Ruddlesden–Popper (RP) compound Ba3Zr2O7, (001) film at 0% biaxial strain, space group Cmcm
functional: LDA
remark: not checked against measurements; functionals give different space groups
strain energy referenced to the fully relaxed, stress-free cell: 0.4 meV per formula unit
mean in-plane stress (positive for tension): 0.0 GPa